1. PNO2F6 (space group C2/m), +1% biaxial strain in the (001) plane: r2SCAN+D3(BJ) d_max from F to its first coordination shell 1.623 Å, strain along the (001) plane normal -0.647 %
2. CClF3 (space group Cmc21, No. 36), at 1 GPa: HSE06+D3 d_max from F to its first coordination shell 1.333 Å, ΔV/V0 -10.41 %